When an O atom (neighbours Ga at 1.91 Å (which has 3 O), Zn at 2.09 Å (3 O), In at 2.17 Å (5 O), In at 2.44 Å (6 O); 2.62 Å from the defect) at an O vacancy holding one H (charge 0; as H on metal; the missing O was bonded to 2 Ga and 1 Zn; nearest metals Zn at 1.7 Å, Ga at 1.7 Å, Ga at 2.7 Å, Ga at 3.6 Å and In at 3.8 Å) in a-InGaZnO4 at a low density of 4.75 g/cm³ is calculated with DFT-r2SCAN (remark: not checked against measurements; a learned potential made the glass; it may ionize in a larger cell; this form is never the stable one in HSE06), the isotropic hyperfine interaction constant of the ¹⁷O nucleus is -87.0 MHz, the principal value of A(¹⁷O) with the smallest magnitude is -75.0 MHz, the principal ¹⁷O HFCC (middle in magnitude) is -76.0 MHz and the largest-magnitude ¹⁷O A-tensor principal component is -110 MHz.
When the band of the O-C stretch of CH3 bonded to O (mixed with the bend of OH bonded to Si; skeletal bend at Si bonded to C and three O; 2 modes per cell) at the reacting site after the step O-H* + Si(nPr)(OMe)3 → O-Si(nPr)(OMe)2* + MeOH on amorphous SiO2 slab bearing 4.1 OH per square nanometer of surface (cell area 1.5 nm²) is calculated with rev-vdW-DF2 (remark: such values missed their lab check in r2SCAN+rVV10; one small patch, and a learned potential made the glass; the product may have lower forms), the intensity-weighted average harmonic wavenumber is 1064 cm⁻¹.